DFT results

## WRu2 (P63/mmc)
HSE06 results
remark: doubtful: it includes the strain energy of another functional's geometry
energy of formation: 0.10 eV per atom